* orthorhombic Ba<sub>2</sub>PdSn<sub>3</sub> in Fmmm: r²SCAN real dielectric function ε<sub>1</sub>(633 nm) 3.5, dielectric loss factor ε″ at 633 nm wavelength 11
* tetragonal In<sub>5</sub>NaPt in P4/mmm: r²SCAN real dielectric function ε<sub>1</sub>(633 nm) -23, dielectric loss factor ε″ at 633 nm wavelength 26
* monoclinic Ge<sub>4</sub>InIr<sub>2</sub>Y<sub>4</sub> in C2/m: r²SCAN real dielectric function ε<sub>1</sub>(633 nm) 6.5, dielectric loss factor ε″ at 633 nm wavelength 19
* ZrPt2In7 in I4/mmm: r²SCAN real dielectric function ε<sub>1</sub>(633 nm) 3.5, dielectric loss factor ε″ at 633 nm wavelength 26
* L21 MnNi<sub>2</sub>Si: r²SCAN real dielectric function ε<sub>1</sub>(633 nm) 4.2, dielectric loss factor ε″ at 633 nm wavelength 8.4
* orthorhombic AuRbTe<sub>3</sub>Y in Cmcm: r2SCAN+rVV10 real dielectric function ε<sub>1</sub>(633 nm) 5.3, dielectric loss factor ε″ at 633 nm wavelength 1.5
* Ca2C2I in P-1: r²SCAN real dielectric function ε<sub>1</sub>(633 nm) 2.4, dielectric loss factor ε″ at 633 nm wavelength 1.2
* tetragonal Mg<sub>2</sub>Zn in I4/mcm: r²SCAN real dielectric function ε<sub>1</sub>(633 nm) -30, dielectric loss factor ε″ at 633 nm wavelength 17
* Cr3RuRh2 in P4/mmm: r²SCAN real dielectric function ε<sub>1</sub>(633 nm) -16, dielectric loss factor ε″ at 633 nm wavelength 25
* rhombohedral AuCo<sub>2</sub>Ge<sub>4</sub> in R-3m: r²SCAN real dielectric function ε<sub>1</sub>(633 nm) 1.7, dielectric loss factor ε″ at 633 nm wavelength 17
* orthorhombic B<sub>2</sub>CoNi in Amm2: r²SCAN real dielectric function ε<sub>1</sub>(633 nm) 5.1, dielectric loss factor ε″ at 633 nm wavelength 24
* Sc2TiSnC in P4/mmm: r²SCAN real dielectric function ε<sub>1</sub>(633 nm) 9.4, dielectric loss factor ε″ at 633 nm wavelength 19
* CaNi4AsP2 in P4/mmm: r²SCAN real dielectric function ε<sub>1</sub>(633 nm) -0.12, dielectric loss factor ε″ at 633 nm wavelength 9.5
* Ba2Pd6GeTe in C2/m: r²SCAN real dielectric function ε<sub>1</sub>(633 nm) 4.8, dielectric loss factor ε″ at 633 nm wavelength 17
* AuCu3-type In<sub>3</sub>Sc in Pm-3m: r²SCAN real dielectric function ε<sub>1</sub>(633 nm) -17, dielectric loss factor ε″ at 633 nm wavelength 29
* Ag5ScSe4 in C2/m: r²SCAN real dielectric function ε<sub>1</sub>(633 nm) 11, dielectric loss factor ε″ at 633 nm wavelength 9.9
* Ca4PtZn3 in Pmm2: r²SCAN real dielectric function ε<sub>1</sub>(633 nm) -8.8, dielectric loss factor ε″ at 633 nm wavelength 8.8
* rhombohedral Ag<sub>2</sub>AuGaY<sub>4</sub> in R-3m: r²SCAN real dielectric function ε<sub>1</sub>(633 nm) 0.15, dielectric loss factor ε″ at 633 nm wavelength 11
* triclinic AgAl<sub>2</sub>Au<sub>2</sub> in P-1: r²SCAN real dielectric function ε<sub>1</sub>(633 nm) -7.0, dielectric loss factor ε″ at 633 nm wavelength 25
* orthorhombic LaRuSn<sub>2</sub> in Cmcm: r²SCAN real dielectric function ε<sub>1</sub>(633 nm) 0.14, dielectric loss factor ε″ at 633 nm wavelength 11
* orthorhombic AuGa<sub>2</sub>Zn<sub>6</sub> in Immm: r²SCAN real dielectric function ε<sub>1</sub>(633 nm) -17, dielectric loss factor ε″ at 633 nm wavelength 15
* rhombohedral C<sub>3</sub>N<sub>3</sub>OTi<sub>8</sub> in R-3m: r²SCAN real dielectric function ε<sub>1</sub>(633 nm) -3.5, dielectric loss factor ε″ at 633 nm wavelength 12
* MnZr2N3 in Immm: r²SCAN real dielectric function ε<sub>1</sub>(633 nm) 12, dielectric loss factor ε″ at 633 nm wavelength 10
* tetragonal GeRh<sub>2</sub>Y<sub>5</sub> in I4/mcm: r²SCAN real dielectric function ε<sub>1</sub>(633 nm) -0.43, dielectric loss factor ε″ at 633 nm wavelength 18